First-principles data

SnCuHf (P-6m2) by DFT (r2SCAN) -> theoretical band gap E$_g$ 0.00 eV